Computed values

a Si dangling bond (backed by three C) near the interface of SiO2 on 4H-SiC(1-100), 0.2 Å into the 4H-SiC from interface 1, total charge 0, reaction: Si• + H2O → Si-OH + H by r2SCAN+rVV10 (remark: one path at one site in one model; not checked against measurements) => E_IS − E(DB⁰) − E(H2O, gas) -0.58 eV, transition-state energy relative to the isolated neutral dangling bond and gas-phase H2O 0.44 eV